Formula & Symmetry & System & Method & Result \\
\hline
cesium rubidium neptunium oxide (Cs$_2$RbNpO$_5$) & Cmcm & pair: Cs Rb & PET-OMATPES, in a cluster expansion on structures that the potential relaxed and DFT didn't & disordering temperature T$_{dis}$ (MLIP-CE) 66 K; onset temperature of the fully disordered phase (ML-potential cluster expansion) 239 K; fraction of antisite defects at 1000 K (ML potential cluster expansion) 65.3 %; ordering energy ΔE$_{ord}$ (CE trained on ML potential energies) 1 meV atom⁻¹ \\
tantalum iron phosphide (Ta$_4$FeP) & I422 & pair: Fe P & PET-OMATPES, in a cluster expansion on structures that the potential relaxed and DFT didn't & disordering temperature T$_{dis}$ (MLIP-CE) 1537 K; onset temperature of the fully disordered phase (ML-potential cluster expansion) 1722 K; fraction of antisite defects at 1000 K (ML potential cluster expansion) 0.3 %; ordering energy ΔE$_{ord}$ (CE trained on ML potential energies) 63 meV atom⁻¹ \\
titanium nickel gallium silicide (Ti$_3$Ni$_3$GaSi$_2$) & P$\bar{6}$2m & pair: Ga Si & PET-OMATPES, in a cluster expansion on structures that the potential relaxed and DFT didn't & disordering temperature T$_{dis}$ (MLIP-CE) 815 K; fraction of antisite defects at 1000 K (ML potential cluster expansion) 33.1 %; ordering energy ΔE$_{ord}$ (CE trained on ML potential energies) 15 meV atom⁻¹ \\
TiV4C4 & I4/m & pair: Ti V & PET-OMATPES, in a cluster expansion on structures that the potential relaxed and DFT didn't & disordering temperature T$_{dis}$ (MLIP-CE) 598 K; onset temperature of the fully disordered phase (ML-potential cluster expansion) 2279 K; fraction of antisite defects at 1000 K (ML potential cluster expansion) 56.2 %; ordering energy ΔE$_{ord}$ (CE trained on ML potential energies) 14 meV atom⁻¹ \\